rhombohedral SnNi8Sc3 in R3m
functional: r2SCAN meta-GGA
E_f: -0.4 eV/atom

tetragonal PdIr2Fe3 in P4/mmm
functional: r2SCAN meta-GGA
E_f: -0.2 eV/atom

CaMnFeSi2 in I-4m2
functional: r2SCAN meta-GGA
E_f: -0.4 eV/atom

cubic AlCo4Zr in F-43m
functional: r2SCAN meta-GGA
E_f: -0.3 eV/atom

Cs2NiPu3O12 in P-1
functional: r2SCAN+U
E_f: -2.3 eV/atom

triclinic C20H10Cl2N2O2 in P-1
functional: r2SCAN+rVV10
E_f: -0.1 eV/atom

tetragonal GaFe4 in I4/m
functional: r2SCAN meta-GGA
E_f: 0.0 eV/atom

monoclinic CuBa8N2 in C2/m
functional: r2SCAN+rVV10
E_f: -0.3 eV/atom